Computed values

| compound | symmetry | method | result |
|---|---|---|---|
| KGd2AgS4 | Cmcm | HSE06 | calculated E_gap 2.24 eV |
| C20H6F8N6O6 | P-1 | r2SCAN+rVV10 | bulk modulus K 14 GPa |